Simulation summary

orthorhombic LuNiSn(201) slab (No. 62), spin polarisation off by r²SCAN -> work function 3.78 eV
KTiRu2O6 (Cmcm), (001) surface by r²SCAN -> work function 2.34 eV
orthorhombic Mg$_2$Ag$_3$Ga(001) slab (No. 65) by r²SCAN -> work function 4.25 eV
tetragonal KLi$_4$Ti$_4$Ga$_6$(001) slab (No. 123) by r2SCAN+rVV10 -> work function 2.13 eV
hexagonal HfTiC(10$\bar{1}$0) slab (No. 194) by GGA-PBEsol -> work function 4.07 eV
tetragonal La$_4$Ga$_2$O(103) slab (No. 139) by r²SCAN -> work function 2.26 eV
tetragonal Ni$_5$AlSi(112) slab (No. 123) by r²SCAN -> work function 4.92 eV
tetragonal Pd$_2$AuIn(111) slab (No. 123) by r²SCAN -> work function 4.74 eV
TbBiTe (P4/nmm), (001) surface by r2SCAN+rVV10 -> work function 5.41 eV
monoclinic CaSc$_2$Hf$_2$N$_5$(101) slab (No. 12) by r²SCAN -> work function 1.98 eV
orthorhombic MnFe(102) slab (No. 51) by r²SCAN -> work function 4.28 eV
trigonal Li$_9$Ir$_8$Al$_{19}$(11$\bar{2}$2) slab (No. 162) by r²SCAN -> work function 3.90 eV
rhombohedral Ni$_{15}$OsIr$_2$Zn$_2$(0001) slab (No. 166) by r²SCAN -> work function 5.15 eV
orthorhombic TiWB$_3$(111) slab (No. 63) by r²SCAN -> work function 4.49 eV
trigonal Pt$_2$Te(0001) slab (No. 164) by r2SCAN+D4 -> work function 4.34 eV
Th2MoN3 (Immm), (001) surface by r²SCAN -> work function 2.05 eV